MgPdZn (space group Cmcm, no. 63) / r²SCAN / resistivity–mean free path product along the worst axis 15.4 ×10⁻¹⁶ Ω m²